Calculated properties

| Formula | Space group | Case | Functional | Result |
|---|---|---|---|---|
| molybdenum nitride Mo<sub>2</sub>N | P-31m, No. 162 | cell parameters taken from Ta<sub>2</sub>N | GGA-PBEsol | lowest optical phonon frequency at Γ (imaginary shown as negative) 125.7 cm^-1 |
| copper niobium oxide CuNbO<sub>3</sub> | C2/m, No. 12 | -2% isotropic strain within the (001) plane | HSE | lowest optical phonon frequency at Γ (imaginary shown as negative) 43.88 cm^-1 |
| scandium lutetium aluminum oxide ScLu<sub>2</sub>AlO<sub>6</sub> | C2/m, No. 12 | - | GGA-PBEsol | lowest optical phonon frequency at Γ (imaginary shown as negative) -68.97 cm^-1; one-third of the trace of the high-frequency dielectric tensor 4.537; mean long-wavelength refractive index 2.130 |
| Mg<sub>2</sub>NiPd intermetallic | Fm-3m, No. 225 | - | LDA | lowest optical phonon frequency at Γ (imaginary shown as negative) 134.3 cm^-1 |